Computed values

formula	case	method	remark	infrared band strength per cell for out-of-plane polarisation [km/mol]
Si(001)-2x1 with a chemisorbed Cl layer	band of the Ge-Cl stretch of Cl bonded to Ge (one mode per cell) at the reacting site before the step SiCl2(g) + Cl* → SiCl3* (at a surface Ge atom next to Si), in-plane cell area of 2.4 nm²	r2SCAN+rVV10	not checked against measurements; this method's intensities are noisy on Si and Ge, and weak ones by twofold or more	8.2
amorphous SiO2 with 4.1 OH per nm²	band of the bend of CH bonded to two C and Hf (mixed with the C-C stretch of CH bonded to two C and Hf; the 2nd highest in wavenumber of 5 such; 2 modes per cell) at the reacting site before the step O-H* + O-Hf(C5H5)(NMe2)2* → (O)2Hf(C5H5)(NMe2)* + HNMe2 (earlier: HfCp(NMe2)3 binds at O-H and loses NMe2 as HNMe2), 1.5 nm² cell	PBEsol	not checked against measurements; one small patch, and a learned potential made the glass	0.9